Calculated properties

1. breaking of the Si–N bond by two molecules of aqueous HF in a Si(NH₂)₃-NH₂ cluster representing silicon nitride, associative mechanism, 3 additional explicit waters, preformed etchant complex at 1 mol/L: ωB97M-V/SMD//B3LYP-D4 (remark: this method missed its lab check) reactant-complex free energy at 25 °C, referenced to the free reactants -16.8 kJ/mol, Gibbs free energy of the first transition state (Si-F bond formation) relative to the separated reactants at 25 °C -2.4 kJ/mol, Gibbs free energy of the first intermediate (adduct) relative to the separated reactants at 25 °C -51.7 kJ/mol, ΔG‡ of TS2 (2 H transfers) measured from the separated reactants at 25 °C -46.8 kJ/mol, Gibbs free energy of the second intermediate (adduct) relative to the separated reactants at 25 °C -88.9 kJ/mol, Gibbs free energy of TS3 (Si-N bond cleavage) relative to the separated reactants at 25 °C -48.5 kJ/mol
2. an isolated pair of neutral H and Rb atoms, lowest electronic state found, head-on collision, by centre-of-mass energy: scalar-relativistic Hartree-Fock (remark: not checked against measurements) minimum internuclear distance at a collision energy of 1000 eV 0.1751 Å, minimum internuclear distance at a collision energy of 3000 eV 0.0918 Å
3. α-quartz SiO2 (P3221), interstitial Cu, net spin 0 μB at charge +1 and 1 μB at charge 0: HISS (remark: one charge is never the lowest (negative U); from an extrapolated curve; such values missed their lab check) relaxation energy in charge state 0, from the equilibrium geometry of charge state +1 1.68 eV
4. beta-N₄Si₃ (P6₃/m), oxygen-vacancy pair (Oᵢ–v_Si), charge -3, spin 1/2, about Cs symmetry, nucleus: Si with 4 N at 1.62 to 1.79 Å, 4.82 Å from the atom with the most spin: PBEsol on HSE06 geometries (remark: the isotropic part lacks core polarization) ²⁹Si isotropic hyperfine coupling constant -4.14 MHz, ²⁹Si anisotropic HFCC A_aniso (A∥ = A_iso + 2A_aniso) -0.61 MHz
5. HBr* + * → Br* + H* on Al/Sc-terminated Al₃Sc(111), with * a surface site: r2SCAN+rVV10//rev-vdW-DF2 (remark: not checked against measurements) surface reaction energy ΔE, each adsorbate in its own cell -2.02 eV
6. gas-phase reaction RuO4 + SiH3OH → RuO3(OSiH3)(OH), second reactant: a molecular model of a lone silanol, in its smallest model; surface modeled: silica: PW6B95-D3(BJ)//ωB97X-D3(BJ) (remark: not checked against measurements; a species has a lower, rearranged form) heat of reaction ΔH at 298 K 87.4 kJ/mol
7. bare W(110) slab, reaction [C5H13O2Si]* + Mo(CO)6 → [C5H13O2Si]Mo(CO)5* + CO at a full inhibitor layer of trimethoxy(propyl)silane (bound by Si(nPr)(OMe)3 → SiC5H13O2* + CH2O* + ½ H2; 2.0 per nm²), surface cell area 1.48 nm²: rev-vdW-DF2//r2SCAN+rVV10 (remark: not checked against measurements) energy change of reaction from isolated reactants to adsorbed products 1.13 eV
8. self-trapped holes (a peroxide at charge +2) in amorphous In-Zn oxide (In:Zn = 1:2), mean over sites at the top of the valence band: r²SCAN (remark: a learned potential made the glass; not checked against measurements, and a related check on crystals missed) transition level ε(2+/0) measured down from the CBM 1.19 eV, transition level ε(2+/0) measured from the VBM -0.23 eV